Computed values

Zr2CaN3 in No. 71 | r2SCAN | Zr–N nearest-neighbor distance 2.06 Å | Ca–N nearest-neighbor distance 2.80 Å
Sn8MgCa2 in No. 123 | r2SCAN | reflectance at 450 nm 78 % | reflectance at 550 nm 80 % | reflectance at 633 nm 80 % | reflectance at 650 nm 80 %
Zr2AuZn in Amm2 | r2SCAN | electric field gradient V_zz at Zn 6.65 ×10²¹ V/m² | asymmetry parameter η of the Zn EFG tensor 0.05 | size of the Zn NMR quadrupolar coupling C_Q 19.6 MHz | maximum zinc nuclear quadrupole resonance (NQR) frequency 5.88 MHz
ZrHf2Sc8 in No. 12 | r2SCAN | partial DOS of Sc 3d states at E_F per eV and Sc atom 0.93 | partial DOS of Hf 5d states at E_F per eV and Hf atom 0.92 | partial DOS of Zr 4d states at E_F per eV and Zr atom 0.90